| compound | space group | case | theory | remark | result |
|---|---|---|---|---|---|
| VSi2 | P6222 | Br migration by the interstitial mechanism, at rest Br takes a site of Si and pushes that atom out, in the fastest direction, within the (001) plane, under 1 bar each of HBr and H2, as if the solution stayed dilute and no compound formed | r2SCAN + harmonic transition-state theory | not checked against measurements; the lowest interstitial has a host atom off its site, which may take a high barrier to reach; in the undisturbed crystal it would dissolve less, bind to vacancies much more strongly and perhaps move faster; the small cell strains the saddle, raising its energy | log10 of the permeability in atoms/(m s) (100 °C) -123.0; log10 of the permeability in atoms/(m s) (400 °C) -60.9; log10 of the permeability in atoms/(m s) (800 °C) -32.1 |
| WC | P-6m2 | dissolved Sc, rich limits set by the pure elements or spontaneous vacancies, ignoring other compounds | RPBE on r2SCAN geometries | the same calculation in r2SCAN missed its lab check; may not be converged with the cell's size; this route is in doubt | equilibrium activation energy of diffusion by W vacancies, from its most stable site (W-rich) 9.12 eV; equilibrium activation energy of diffusion by W vacancies, from its most stable site (C-rich) 8.71 eV |
| solid Ru(C5Me5)(C5H7N2) (C5H7N2 has SMILES Cc1cc(C)[n-]n1) | - | molecular solid, SG P212121, 4 f.u./primitive cell | rev-vdW-DF2 | this method missed its lab check on differences between like compounds; melting and decomposition are ignored; this method overstates metal-organics' vapor pressures, on average over tenfold; this functional's sublimation energies depend on the pseudopotentials | log10 of the vapor pressure in Pa (75 °C) -0.3 |
| amorphous Ga-Zn oxide (Ga:Zn = 5:1) | - | Ga atom (bonded to 5 O; 3.96 Å from the defect) at an O vacancy (charge 0; the missing O was bonded to 3 Ga; nearest metals Ga at 1.2 Å, Ga at 1.7 Å, Ga at 2.6 Å, Ga at 3.1 Å and Ga at 3.1 Å) | r2SCAN | not checked against measurements; a learned potential made the glass; includes a lasting rearrangement of the glass; with the core hole its sign may differ | initial-state Ga 1s binding-energy shift (relative to its element's mean in the defect-free film) 0.09 eV; initial-state Ga 1s binding-energy shift (relative to the same atom without the defect) -0.18 eV |
| 2H-AlN | - | substitutional Li on the Al site, spin magnetic moments of 1 and 0 μB in charge states -1 and -2, respectively | HSE06 | such values missed their lab check | relaxation energy (charge -1, from the geometry of charge -2) 0.73 eV; Huang Rhys factor (charge -1, from the geometry of charge -2) 11; effective phonon energy (charge -1, along the -1/-2 configuration coordinate) 59 meV; relaxation energy (charge -2, from the geometry of charge -1) 0.89 eV; Huang Rhys factor (charge -2, from the geometry of charge -1) 12; effective phonon energy (charge -2, along the -1/-2 configuration coordinate) 69 meV |
| MoO₂Br₂(a) → MoO₂Br(a) + Br(a) on the Mo(110) surface with a preadsorbed boron density of 23.2 atoms/nm² | - | 1.12 nm² surface supercell | harmonic transition-state theory on optB88-vdW//rev-vdW-DF2 | the same calculation in rev-vdW-DF2 missed its lab check on clean surfaces' barriers; a ligand has nearly left the adsorbed molecule; the saddle has no imaginary mode on a rigid slab; may be too fast, as any rise to the separated fragments isn't counted | log10 of the forward rate constant in s⁻¹ (200 °C) 11.6; log10 of the forward rate constant in s⁻¹ (300 °C) 11.7; log10 of the forward rate constant in s⁻¹ (400 °C) 11.8 |
| encounter complex in the gas-phase protolytic reaction of TaI₅ with CH₃SH yielding Ta(CH₃S)I₄ and HI | - | in the singlet electronic state | r2SCAN-D4//ωB97X-D3(BJ) | not checked against measurements | enthalpy at 298 K relative to the separated reactants -61.8 kJ/mol |
| GaAlAs2 (P-4m2) with Si on 6.25% of the Ga sites (6.8×10²⁰ cm⁻³) | - | ordered alloy, periodic array of neutral dopants, at the undoped r2SCAN lattice | r2SCAN | not checked against measurements | change from spin-orbit coupling in the Fermi level's depth in the band (undoped host with as many electrons in rigid bands) -0.001 eV |
| indium zinc oxide (amorphous, 1 In per 1 Zn) | - | In atom (bonded to 6 O; 3.61 Å from the defect) at interstitial H (charge -1; as a hydroxyl; nearest metals Zn at 2.5 Å, Zn at 2.7 Å, In at 2.8 Å, In at 2.8 Å and In at 3.0 Å) | LAK on r2SCAN geometries | such values missed their lab check, which had only other elements; a learned potential made the glass; it may ionize in a larger cell; metals trap two of the electrons, and in HSE06 such forms are almost never as stable as charge +1 | quadrupole coupling C_Q of ¹¹⁵In 210 MHz |
| (101)-oriented alpha-cristobalite SiO₂ with 4.9 Q3 Si-OH surface sites per nm² | - | band of the bend of OH bonded to Si (the lower in wavenumber of 2 such; one mode per cell) at the reacting site after the step Hf-O-H* + InMe3 → Hf-O-InMe2* + CH4 (earlier: HfCl4 binds at O-H and loses Cl as HCl, then H2O replaces the grafted group's Cl with OH, releasing HCl (three times)), 1.6 nm² supercell | rev-vdW-DF2 | not checked against measurements; the product may have lower forms | infrared intensity (per cell, field normal to the surface) 68 km/mol |
| wurtzite AlN co-doped with Zn (8.33% of cation sites) and Hf (8.33% of cation sites) | - | film orientation (0001), biaxial strain +1%, one Al₄₀Zn₄Hf₄N₄₈ SQS, switching path: uniform, via layered hexagonal | LDA | the same calculation in r2SCAN+rVV10 missed its lab check; real films switch at far lower fields | intrinsic coercive field from the path's steepest slope (forward) 24.9 MV/cm; intrinsic coercive field from the path's steepest slope (backward) 25.0 MV/cm |
| hexagonal GaN | - | Sn–H complex (Sn_Ga–Hᵢ), spin-polarized, total moment 0 μB at charge state +2 and 1 μB at charge state +1, not the lowest-energy structure but a metastable one at charge state +2 | DD-r2SCAN | one charge is never the lowest (negative U); the pair isn't bound at some charges; from an extrapolated curve; such values missed their lab check | relaxation energy (charge +1, from the geometry of charge +2) 1.65 eV |
| CH₃OH(a) → CH₃O(a) + H(a) on the Ru(0001) surface with a preadsorbed oxygen density of 5.9 atoms/nm² | - | 1.02 nm² surface supercell | optB88-vdW//rev-vdW-DF2 | not checked against measurements | reaction energy (each species adsorbed separately) 0.25 eV |
| orthorhombic MgZnO₂ | Pmc2₁, orthorhombic | substitutional Bi on the Mg site, atomically ordered alloy, each species in equilibrium with its pure elemental phase | r2SCAN with HSE06 band edges | not checked against measurements | formation energy with Fermi level in mid gap 4.12 eV; most stable charge with Fermi level in mid gap 1 e |
| sigma-5 (210)[001] symmetric tilt grain boundary in fcc Au with S impurity | - | Au substitutional site, 1.6 Å off the boundary plane, 1 solute/0.76 nm² | r2SCAN | this method missed its lab check | segregation energy from a substitutional site in bulk Au (negative if bound) -0.56 eV |
| aqueous cleavage of the Si-O bond of Si(C(CH3)3)(OH)2-OSiH3 (a cluster model of a low-k film or a silane's monolayer) by water | - | in neat water with 3 additional explicit waters, associative route | ωB97M-V/SMD//B3LYP-D4 | this method missed its lab check | Gibbs energy of the reactant complex relative to the separated reactants (25 °C) 10.5 kJ/mol; Gibbs energy of the intermediate relative to the separated reactants (adduct, 25 °C) 119.3 kJ/mol; Gibbs energy of the product complex relative to the separated reactants (25 °C) 26.7 kJ/mol |
| the product complex of the gas-phase protolysis Rh(hfac)(CO)2 + H2O2 → Rh(OOH)(CO)2 + Hhfac | - | singlet; Hhfac: hexafluoroacetylacetone (enol), hfac: hexafluoroacetylacetonate | ωB97X-D3(BJ) | - | entropy at 298 K and 1 bar relative to the separated reactants -155.2 J/(mol K); total Hirshfeld charge on the first reactant's atoms 0.02 e |
| cubic Y₂O₃ | - | substitutional Sn on the Y site, charge -2, spin 1/2, on the Y site with 6 O at a mean 2.28 Å, about C3 symmetry, nucleus: O with 3 Y at 2.18 to 2.29 Å and 1 Sn at 2.39 Å, 2.39 Å from the atom with the most spin, mean of 3 alike | DD-PBE0 on HSE06 geometries | this charge is never the stable one | isotropic ¹⁷O hyperfine coupling a 0.16 MHz; axial ¹⁷O hyperfine coupling b (A∥ = a + 2b) -3.55 MHz; quadrupole coupling eQVzz/h of ¹⁷O -1.64 MHz; net spin on the atom (in its Voronoi cell) 0.031 electrons |
| paratellurite (TeO₂) | - | substitutional Y on the Te site, μi = μi(pure element) for every species | HSE06 | a hybrid suits this metal reservoir poorly; not checked against measurements | formation energy with Fermi level at valence band top (charge +3) -8.10 eV; formation energy with Fermi level at valence band top (charge +2) -7.76 eV; formation energy with Fermi level at valence band top (charge +1) -6.84 eV |
| monoclinic HfO2 | P21/c | vacancy of Hf next to a vacancy of O, on the O site with 3 Hf neighbours at a mean 2.08 Å, net spin 0 μB at charge -2 and 1 μB at charge -3, in a metastable form at charge -3 | r2SCAN | the host also self-traps holes; such barriers missed their lab check, and real ones can be far lower | classical capture barrier from the configuration-coordinate curves (hole capture at charge -3) 2.12 eV |
| α-Al2O3 | R-3c | Hf on Al's site next to a vacancy of Al, charge -3, spin 1/2, about C1 symmetry, nucleus: Al with 6 O at 1.85 to 2.01 Å, 3.62 Å from the atom with the most spin | PBEsol on HSE06 geometries | the isotropic part lacks core polarization | isotropic ²⁷Al hyperfine coupling a 19.0 MHz; axial ²⁷Al hyperfine coupling b (A∥ = a + 2b) 1.55 MHz |
| alpha-AlF₃(112̄0) | - | ligand transfer F* + Hhfac → hfac* + HF, which hands hfac to a top Al atom (originally bonded to 5 F), surface unit cell of 1.39 nm² | transition-state theory on ωB97M-V//r2SCAN+rVV10 | r2SCAN+rVV10 missed its lab check on barriers | log10 of the rate constant of crossing the barrier in s⁻¹ (from the adsorbed state, 150 °C) -2.0; log10 of the rate constant of crossing the barrier in s⁻¹ (from the adsorbed state, 250 °C) 1.0; log10 of the rate constant of crossing the barrier in s⁻¹ (from the adsorbed state, 350 °C) 3.1 |
| P in place of an interfacial Ru atom in the RuAl(110)/Ti(0001) coincidence cell | - | substituted for Ru at a distance of 1.0 Å from the interface, solute areal density 1/(1.26 nm²), lattice-matched with 10:18 surface cells at a relative rotation of 5.3°, Ti lattice strained -2.2% and -4.2% | r2SCAN | not checked against measurements; an idealized interface, with no sites tried inside the Ti | segregation energy from a substitutional site in bulk RuAl (negative if bound) -0.30 eV |
| acetic acid adsorbed on InP(100)-(2×2), ending in P dimers with one H each | - | adsorbed without dissociation, 0.72/nm² | RPBE-D3//r2SCAN+rVV10 | not checked against measurements | adsorption energy (negative if bound) -0.64 eV |
| the gas-phase dissociation VH(OEt)3⁻ → VH(OEt)2⁻ + OEt | - | - | ωB97M-V//ωB97X-D3(BJ) | not checked against measurements; a structure keeps a stray imaginary mode | dissociation energy at 0 K 4.03 eV |
| adsorbate-free W(110) surface | - | ordered monolayer of the phosphonic acid C7H9O3P (R-PO(OH)2 → RPO3H* + ½ H2, R = benzyl), 3.54 molecules per square nanometre, with 1 in the computational cell | BEEF-vdW on rev-vdW-DF2 geometries | this kind of calculation missed its lab check; such changes were mostly too negative | change in work function on coating -2.45 eV |
| TiN(111) capped by a complete NH layer occupying the next N layer's sites | - | reaction N-H* + Si2Cl6 → N-Si(SiCl3)Cl2* + HCl (first ligand exchange; SiCl3 = trichlorosilyl), surface cell area 0.93 nm² | rev-vdW-DF2//r2SCAN+rVV10 | r2SCAN+rVV10 missed its lab check on barriers; a lower path may exist | activation barrier (from the adsorbed state) 1.31 eV; transition-state energy (relative to the separated reactants) 0.86 eV; reverse barrier (from an intermediate) 0.89 eV; overall barrier (largest rise from any state to a later one, desorption included) 1.31 eV |
| Zn_Hf point defect close to the interface of amorphous HfO₂ on amorphous InGa₃Zn₂O₈ | - | interface 1, depth 0.1 Å into a-InGa₃Zn₂O₈, 6 oxygen neighbors | HSE06 | one site in one model; includes a wider rearrangement of the stack; not converged with the cell's size; its depth differs with its charge; this method missed its lab check | effective correlation energy U (charge -1) -0.22 eV |
| the reaction Al(acac)I2* → Al(acac)I* + I* on Al-terminated Ni2Al3(10-11) | - | acac: acetylacetonate | RPBE//rev-vdW-DF2 | no saddle, as the path falls straight to the products; the top lies below the separated reactants or products | energy of the proposed path's top above the adsorbed reactant -0.01 eV; energy of the proposed path's top relative to the gas-phase reactant -0.92 eV |
| amorphous SiO_x (x = 1.75) in a supercell of composition Si₄₀O₇₀ | - | reaction Si-Si + HBr → Si-Br + H-Si of one molecule with one Si-Si bond, typical 2.32 Å Si–Si bond, attacked Si bonded to 3 O and 1 Si, leaving Si to 2 O and 2 Si at angles 106°, 106°, 117° to the bond, in the product | r2SCAN+rVV10 | the glass is a bond-switching model; other bonds change too | Bader charge of the attacked Si 3.11 e; Bader charge of the leaving Si 1.94 e; Bader charge of the molecule's Br -0.67 e; Bader charge of the transferred H -0.76 e |
| amorphous indium gallium zinc oxide with an atomic ratio of In:Ga:Zn = 1:2:1 | - | O atom (bonded to 1 In and 2 Ga; 2.82 Å from the defect) at an O vacancy (charge +2; the missing O was bonded to 1 In, 1 Ga and 1 Zn; nearest metals Ga at 1.9 Å, Zn at 2.1 Å, In at 3.0 Å, In at 3.1 Å and In at 3.4 Å) | r2SCAN | not checked against measurements; a learned potential made the glass; the structure isn't a minimum in HSE06; includes a lasting rearrangement of the glass; without the cell's charged background, about 0.2 eV higher per unit of positive charge; with the core hole its sign may differ | initial-state O 1s binding-energy shift (relative to its element's mean in the defect-free film) 0.73 eV; initial-state O 1s binding-energy shift (relative to the same atom without the defect) 0.42 eV |
| rutile SnO₂ | - | substitutional Mo on the Sn site, charge +1, spin 1/2, about D2h symmetry, nucleus: Mo with 6 O at 1.94 to 1.99 Å, part of the defect and with the most spin | PBEsol on HSE06 geometries | - | net spin on the atom (in its Voronoi cell) 0.689 electrons |